Simulation summary

According to rev-vdW-DF2//r2SCAN+rVV10, the reaction HfCp(NMe2)3 → Hf(C5H5)(NMe2)2* + NMe2* (HfCp(NMe2)3 = (cyclopentadienyl)tris(dimethylamido)hafnium) at a full inhibitor layer of 1,2,4-triazole (bound by triazole → C2H3N3*; 3.8 per nm²), less one molecule per cell, on bare Ru(0001) surface (lateral cell area: 1.57 nm²) (remark: not checked against measurements) has a reaction energy to the adsorbed products, relative to the separated reactants of -0.67 eV.
According to r2SCAN+rVV10//rev-vdW-DF2, the H-elimination step cyclo[C(CHCH₂)CHCHCHCH]* → cyclo[C(CHCH)CHCHCHCH]* + H* on an Mo(110) slab (remark: not checked against measurements) has a reaction energy relative to isolated adsorbed species, without coadsorbate interactions of -0.45 eV.